Simulation summary

AlCl adsorbed on Mo(321) | rev-vdW-DF2 | minimum adsorbate–surface Al–Mo distance: 2.58 Å | minimum adsorbate–surface Cl–Mo distance: 2.59 Å | d(Al–Cl) in the adsorbate: 2.43 Å